DFT results

trigonal La2GeI2 (P-3m1) / r2SCAN+SOC (remark: The undoped crystal's own electrons and holes change the coefficient by 10 μV/K or more up to 10¹⁹ per cm³ at 600 K and up to 10²⁰ at 900 K, and the second set's often at heavier doping and lower temperature too. Those values, of which some even have their sign reversed, hang on the gap, and on giving electrons and holes the same relaxation time. r2SCAN usually makes a gap too narrow. HSE06 gives these bands a gap of 0.55 eV) / undoped conductivity over relaxation time (300 K) 0.00036 ×10¹⁸ per Ω m s / undoped conductivity over relaxation time (600 K) 0.15 ×10¹⁸ per Ω m s / undoped conductivity over relaxation time (900 K) 1.3 ×10¹⁸ per Ω m s